Calculated properties

* Si(111) surface with each topmost Si atom bonded to one H atom, etch step (*Si)SiBr3 + H(g) → *Si• + SiHBr3(g) (H• breaking the last Si-Si back bond), computational cell spanning 1.15 nm² in the surface plane: HSE06-D3(BJ)//r2SCAN+rVV10 (remark: its k-points omit Γ, so the gap may be too wide) computed pre-reaction bandgap of the thin slab with surface states 1.85 eV, highest occupied level of the slab relative to the vacuum level before reaction -5.59 eV, energy of the lowest unoccupied state of the initial slab, referenced to vacuum -3.74 eV, computed post-step slab gap (thin slab, incl. surface states, free of gaseous products) 1.50 eV, slab HOMO energy vs. vacuum after reaction, with any gas-phase product removed -5.30 eV, lowest unoccupied energy level of the slab relative to vacuum after the reaction step and removal of any gaseous product -3.80 eV
* (2×1) Si₀.₅Ge₀.₅(100) with one fluorine atom chemisorbed on each atom of the surface dimers, etch step (*Ge)(*Si)(*SiF)GeF + F2(g) → (*Ge)(*Si)GeF2 + *SiF2 (F2 breaking the Ge-Si dimer bond), bond cleavage at the Ge initially bound to F (1.75 Å), Si (2.40 Å), Si (2.47 Å) and Ge (2.44 Å), the broken bond being 2.47 Å long, 1.22 nm² cell: r2SCAN+rVV10 (remark: its k-points omit Γ, so the gap may be too wide; one random arrangement of the alloy) computed pre-reaction bandgap of the thin slab with surface states 1.41 eV, computed post-step slab gap (thin slab, incl. surface states, free of gaseous products) 1.49 eV
* α-cristobalite SiO₂(101) surface with 4.9 single silanol groups/nm², reaction O-Si(SiCl3)Cl2* + iPrOH → O-Si(SiCl3)Cl(OiPr)* + HCl (co-reactant's ligand exchange; following O-H* + Si2Cl6 → O-Si(SiCl3)Cl2* + HCl; the grafted Si is bonded to one O of the surface; SiCl3 = trichlorosilyl), calculated in a cell of 1.63 square nanometers: HSE06-D3(BJ)//r2SCAN+rVV10 computed pre-reaction bandgap of the thin slab with surface states included 6.80 eV, highest occupied level of the slab relative to the vacuum level before the reaction -8.32 eV, E_LUMO of the slab vs. vacuum (before the step) -1.52 eV, computed thin-slab E_g at the TS including surface states 5.57 eV, computed E_LUMO − E_HOMO of the thin slab after the step (surface states counted, any volatile product removed) 6.76 eV, slab HOMO energy vs. vacuum after reaction (any gas-phase product removed) -7.99 eV
* hydroxylated monoclinic HfO2(-111), with 2.3 terminal OH and 2.3 bridging OH per nm², reaction O-H* + SiI4 → O-SiI3* + HI (first ligand exchange), 1.31 nm² cell: HSE06-D3(BJ)//r2SCAN+rVV10 (remark: the reference surface relaxed to a lower form; the surface rearranged as it relaxed) computed pre-reaction bandgap of the thin slab with surface states included 5.86 eV, highest occupied level of the slab relative to the vacuum level before the reaction -7.53 eV, E_LUMO of the slab vs. vacuum (before the step) -1.67 eV, computed E_LUMO − E_HOMO of the thin slab after the step (surface states counted, any volatile product removed) 4.53 eV, slab HOMO energy vs. vacuum after reaction (any gas-phase product removed) -7.31 eV, slab LUMO energy relative to vacuum after the reaction step (any gaseous product removed) -2.77 eV
* dimerized Ge(100)-(2×1) with one terminal Ge-H bond per dimer atom, etch step (*Ge)GeH3 + *Ge-H → *Ge + *Ge + GeH4(g) (GeH4 leaving, with a neighbour's H; once the site has reacted with 2 H2), computational cell spanning 1.28 nm² in the surface plane: HSE06-D3(BJ)//r2SCAN+rVV10 (remark: its k-points omit Γ, so the gap may be too wide; may include the relief of strain in an etched pit) computed post-step slab gap (thin slab, incl. surface states, free of gaseous products) 0.73 eV, slab HOMO energy vs. vacuum after reaction, with any gas-phase product removed -5.23 eV, lowest unoccupied energy level of the slab relative to vacuum after the reaction step and removal of any gaseous product -4.50 eV
* GaN(10-10), with one NH2 on each top Ga and one H on each top N, etch step *Ga + *NH + HF(g) + HF(g) → *Ga-F + *NH-H + HF(g) (HF splitting its H-F bond over Ga and NH, with a second HF as the proton's relay), 0.99 nm² cell: r2SCAN+rVV10 (remark: other bonds change too; the saddle covers only a later part of the step; the saddle may be that of another motion) computed E_g of the thin slab at the TS, surface states included 2.58 eV
* β-Si₃N₄(0001) (NH₂: 6.0/nm², NH: 6.0/nm²), reaction Ta-N-H* + BCl3 → Ta-N-BCl2* + HCl (next cycle's ligand exchange; following N-H* + TaCl5 → N-TaCl4* + HCl and then N-TaCl4* + NH3 → N-TaCl3(NH2)* + HCl and then N-TaCl3(NH2)* + NH3 → N-TaCl2(NH2)2* + HCl and then N-TaCl2(NH2)2* + NH3 → N-TaCl(NH2)3* + HCl and then N-TaCl(NH2)3* + NH3 → N-Ta(NH2)4* + HCl; the grafted Ta is bonded to one NH of the surface), calculated in a cell of 1.50 square nanometers: HSE06-D3(BJ)//r2SCAN+rVV10 computed pre-reaction bandgap of the thin slab with surface states included 4.11 eV, highest occupied level of the slab relative to the vacuum level before the reaction -4.96 eV, E_LUMO of the slab vs. vacuum (before the step) -0.85 eV, computed E_LUMO − E_HOMO of the thin slab after the step (surface states counted, any volatile product removed) 3.79 eV, slab HOMO energy vs. vacuum after reaction (any gas-phase product removed) -5.54 eV, slab LUMO energy relative to vacuum after the reaction step (any gaseous product removed) -1.75 eV
* hydroxylated β-Ga2O3(010), with 5.8 terminal OH and 5.8 bridging OH per nm², etch step *Ga + *OH + HBr(g) → *Ga-Br + H2O(g) (HBr turning OH into H2O), 1.37 nm² cell: HSE06-D3(BJ)//r2SCAN+rVV10 (remark: the saddle covers only a later part of the step) computed E_g of the thin slab at the TS, surface states included 3.42 eV
* bare anatase TiO2(101), reaction SiH3(NiPr2) → SiH3* + NiPr2* (dissociative adsorption), 1.16 nm² cell: HSE06-D3(BJ)//r2SCAN+rVV10 computed pre-reaction bandgap of the thin slab with surface states included 4.04 eV, highest occupied level of the slab relative to the vacuum level before the reaction -8.58 eV, E_LUMO of the slab vs. vacuum (before the step) -4.55 eV, computed thin-slab E_g at the TS including surface states 2.25 eV, computed thin-slab E_g including surface states in the adsorbed-product state 2.34 eV
* 4H-SiC(0001), with one H on each top Si atom, etch step (*C)3Si• + CF4(g) → (*C)3SiF + CF3(g) (the dangling bond taking F from CF4), 0.98 nm² cell: HSE06-D3(BJ)//r2SCAN+rVV10 (remark: on the hexagonally stacked one of this polytype's two terraces) computed pre-reaction bandgap of the thin slab with surface states 2.21 eV, highest occupied level of the slab relative to the vacuum level before reaction -5.63 eV, energy of the lowest unoccupied state of the initial slab, referenced to vacuum -3.42 eV, computed E_g of the thin slab at the TS, surface states included 1.16 eV, computed post-step slab gap (thin slab, incl. surface states, free of gaseous products) 3.42 eV, slab HOMO energy vs. vacuum after reaction, with any gas-phase product removed -6.71 eV
* otherwise clean AlN(112̄0), reaction Cl* + H* → HCl(g) (recombinative desorption) at two bonded surface atoms (Al-Cl and N-H), calculated in a cell of 1.07 square nanometers: HSE06-D3(BJ)//r2SCAN+rVV10 (remark: its k-points omit Γ, so the gap may be too wide) computed pre-reaction bandgap of the thin slab with surface states included 4.35 eV, highest occupied level of the slab relative to the vacuum level before the reaction -6.75 eV, E_LUMO of the slab vs. vacuum (before the step) -2.40 eV, computed E_LUMO − E_HOMO of the thin slab after the step (surface states counted, any volatile product removed) 4.75 eV, slab HOMO energy vs. vacuum after reaction (any gas-phase product removed) -6.55 eV, slab LUMO energy relative to vacuum after the reaction step (any gaseous product removed) -1.80 eV
* clean AlN(0001) (2×2) Al-adatom surface, neutral Y atom on Al's site, calculated in a cell of 1.00 square nanometers: HSE06-D3(BJ)//r2SCAN+rVV10 (remark: includes a rearrangement of the surface; its k-points omit Γ, so the gap may be too wide) computed gap of the thin slab with its surface states (with Y in the fifth atomic layer) 1.80 eV, highest occupied level of the slab (with Y in the fifth atomic layer, relative to vacuum) -4.57 eV, lowest unoccupied level of the slab (with Y in the fifth atomic layer, relative to vacuum) -2.77 eV
* clean (110) AlAs, reaction Sb2(g) → Sb2* (adsorption of a growth species), calculated in a cell of 1.36 square nanometers: r2SCAN+rVV10 (remark: its k-points omit Γ, so the gap may be too wide) computed gap of the thin slab with its surface states before adsorption 1.85 eV, computed gap of the adsorbate-covered slab, surface states included 1.52 eV
* adsorbate-free MgO(100), etch step CF3I(g) → CF3 (on 2 Mg and 1 O) + I (on 2 Mg), with the surface's Mg-O parted (CF3I breaking its C-I bond), computational cell spanning 1.41 nm² in the surface plane: HSE06-D3(BJ)//r2SCAN+rVV10 computed pre-reaction bandgap of the thin slab with surface states 4.87 eV, highest occupied level of the slab relative to the vacuum level before reaction -6.11 eV, energy of the lowest unoccupied state of the initial slab, referenced to vacuum -1.24 eV, computed E_g of the thin slab at the TS, surface states included 2.07 eV, computed E_g of the thin slab with adsorbed products, surface states included 3.25 eV
* bare α-Al2O3(0001), etch step COF2(g) → COF (on 1 Al and 1 O) + F (on 1 Al), with the surface's Al-Al, Al-O and Al-O parted (COF2 breaking its C-F bond), 1.37 nm² cell: HSE06-D3(BJ)//r2SCAN+rVV10 computed pre-reaction bandgap of the thin slab with surface states 6.16 eV, highest occupied level of the slab relative to the vacuum level before reaction -7.43 eV, energy of the lowest unoccupied state of the initial slab, referenced to vacuum -1.28 eV, computed E_g of the thin slab at the TS, surface states included 5.90 eV, computed E_g of the thin slab with adsorbed products, surface states included 6.03 eV
* a-Si₂N₂O (1.7 NH₂ nm⁻², 3.4 OH nm⁻², 3.4 NH nm⁻²), etch step (*O)SiF3 + HCl(g) → *OH + SiClF3(g) (HCl breaking the last Si-O back bond; once the site has reacted with 2 HF; the site also has a dative bond to *NH2), the Si atom with initial neighbours F 1.64 Å, F 1.64 Å, F 1.67 Å, N 1.75 Å, O 1.77 Å, cleaving its 1.77 Å bond, 1.18 nm² slab cell: HSE06-D3(BJ)//r2SCAN+rVV10 (remark: its edge-sharing tetrahedra may be unusually reactive; one patch of a glass that a learned potential made; one site of one small amorphous model; the reference surface relaxed to a lower form; the surface is metastable, as it has a lower form) computed post-step slab gap (thin slab, incl. surface states, free of gaseous products) 4.93 eV, slab HOMO energy vs. vacuum after reaction, with any gas-phase product removed -5.92 eV, lowest unoccupied energy level of the slab relative to vacuum after the reaction step and removal of any gaseous product -0.99 eV